Computed values

## CoNi2Se4(010) (space group C2/m), slab thickness = 3.6 Å
r²SCAN results
surface energy γ: 0.38 J m-2

## Cu2CdGeSTe3 (space group Cm)
PBEsol results
volume per atom: 25.5 Å3/atom

## BaSrPdAl (space group R3m)
HSE03 results
mean density of states in a window of roughly ±0.2 eV centred on EF: 0.847 states/eV per atom
mean Fermi velocity ⟨vF⟩: 3.652 10⁵ m/s

## CuMoO4(110) (space group Cmcm), slab thickness = 9.6 Å
r²SCAN results
remark: doubtful: differences from other cells or methods may come from unequal k-meshes, smearings or other settings
maximum spin magnetic moment on a single atom: 0.364 Bohr magnetons

## Ba2MnS3 (space group Pnma), neutral H at an interstitial site, 48 atoms/cell
PBEsol results
remark: not the ground state
total spin magnetic moment of the cell: 39 Bohr magnetons
maximum spin magnetic moment on a single atom: 3.990 Bohr magnetons

## rhombohedral Bi2Se3, Sb on the Se site (3-fold site), 1/21 substitution
r2SCAN+D4 results
remark: doubtful: it includes the strain energy of another functional's geometry
energy of substitution: 1.55 eV

## HgZnTe2 (space group I-42d)
Stillinger-Weber (force field) results
modulus of rigidity (Hill average): 16.94 GPa
VRH-averaged elastic modulus E: 45.40 GPa
elastic constant C11: 64.37 GPa
elastic constant C12: 36.72 GPa
elastic constant C13: 39.28 GPa
elastic constant C33: 66.07 GPa

## Al5P2As2Sb(010) (space group Cm), slab thickness = 4.0 Å
HSE06 results
computed electronic band gap: 2.60 eV

## Mg4In3Ga2(001) (space group C2/m), slab thickness = 8.9 Å
PBEsol results
remark: doubtful
mean density of states in a window of roughly ±0.2 eV centred on EF: 0.520 states/eV per atom

## SrLaAgSe3 (space group Cmcm)
r2SCAN-L results
computed maximum gap around the Fermi energy: 1.848 eV
computed energy separation between the highest filled and lowest empty states: 1.848 eV

## Sc4CP2(010) (space group Pbam), slab thickness = 15.5 Å
vdW-DF3-opt2 results
remark: doubtful: it includes the strain energy of another functional's geometry
surface energy γ: 1.82 J m-2

## LiNbO3-type ZnTiO3 (space group R3c), Ta substituting for Ti, 1 in 14
PBEsol results
energy of substitution: 1.37 eV

## Ti2Co3Ga (space group P-3m1)
r²SCAN results
a-axis lattice constant: 4.135 angstrom
cell length c: 10.20 angstrom
crystallographic density Dx: 7.529 g/cc
mean nearest-neighbor separation: 2.496 angstrom
minimum interatomic distance: 2.461 angstrom

## Ta2V4FeIr (space group Pm)
HSE06 results
mean density of states in a window of roughly ±0.4 eV centred on EF: 0.455 states/eV per atom
alloy formation enthalpy from the Pm-3 parent compounds V6FeIr and Ta6FeIr: 47.47 meV/atom

## La8Sb5Te (space group I-4)
r2SCAN+SOC results
mean density of states in a window of roughly ±0.4 eV centred on EF: 0.917 states/eV per atom

## BaNi4O8 (space group R-3m), W substituting for Ni (site 1 of 2), 25% W
r²SCAN results
total spin magnetic moment of the cell: 4 Bohr magnetons
maximum spin magnetic moment on a single atom: 1.147 Bohr magnetons

## IrIn2O6 (space group Pnnm)
r²SCAN results
E_form: -1.23 eV atom⁻¹

## Fe5Rh, (100)-oriented film, ≈13 Å thick, Fe → Os substitution at the outermost Fe sites
PBEsol results
magnetic moment: 1.57 μ_B/atom

## AuCu2Zn (space group I4/mmm)
PBEsol results
bulk modulus B0: 155 GPa

## K2PdS2(100) (space group Immm), slab thickness = 5.4 Å
HISS results
computed electronic band gap: 0.00 eV

## GaAlCl4 (space group P21/c), (001) surface, 14.1 Å film
HSE06 results
remark: doubtful: it includes the strain energy of another functional's geometry
surface energy γ: 0.01 J m-2

## chalcopyrite AgAlS2, Sn on the S site, dopant: Sn, 25%
AM05 results
computed maximum gap around the Fermi energy: 0.480 eV
computed energy separation between the highest filled and lowest empty states: 0.480 eV
experiment: undoped AgAlS2 (chalcopyrite, I-42d): band gap 3.13 eV

## YScTa2N4O2 (space group Cm)
PBEsol results
mean interatomic distance between yttrium and its 5 nearest neighbouring atoms: 2.341 angstrom
mean interatomic distance between scandium and its 5 nearest neighbouring atoms: 2.195 angstrom

## Co2AgS4 (space group I41/amd), P on the S site, 1/16 substitution
N12 results
mean density of states in a window of roughly ±0.4 eV centred on EF: 0.492 states/eV per atom